Calculated properties

When a slab cut parallel to the (110) plane of FeCo (~8 Å thick, outermost Fe replaced by Al) is calculated with RPBE, the magnetization M is 1.3 μB/atom.
When the (101) surface of BaCr2As2 [I4/mmm] (3.9 Å film) is calculated with DFT (PBE) (remark: not the ground state), the magnetization M is 1.6 μB/atom.
When the (010) facet of NiFe3 [Cmmm, No. 65] (d_slab = 5.8 Å) is calculated with DFT (PBEsol), the magnetization M is 2.2 μB/atom.
When the (111) facet of L12 MnPt3 (d_slab = 4.5 Å) is calculated with DFT (PBE), the magnetization M is 1.1 μB/atom.
We ran HSE03 on the (001) facet of ZnMn2S3 [Immm, No. 71] (d_slab = 10.7 Å) (remark: not the ground state) and found that its magnetization M is 1.7 μB/atom.
When Sn2Au2CuMn3 [Amm2, No. 38] is calculated with DFT (PBE), the magnetization M is 1.2 μB/atom.
When the (100) facet of VO2(R) (d_slab = 9.2 Å) is calculated with DFT (PBEsol), the magnetization M is 0.3 μB/atom.
When a slab cut parallel to the (100) plane of FeMgF4 (film thickness ca. 10 Å, Miller indices {110} referred to the underlying tetragonal lattice) is calculated with DFT (PBEsol), the magnetization M is 0.7 μB/atom.
We ran DFT (PBEsol) on CoFe2VN [Pmmm, No. 47] (remark: doubtful) and found that its magnetization M is 0.8 μB/atom.
When GaFeMnAs [P21, No. 4] is calculated with DFT (PBEsol), the magnetization M is 0.7 μB/atom.
When CrAlO2Cl2 [Pmm2] is calculated with rev-vdW-DF2, the magnetization M is 0.5 μB/atom.
We ran DFT (LDA) on a nanosheet of VTiSe2Te2 [Pm, No. 6] (1 monolayer) and found that its magnetization M is 0.2 μB/atom.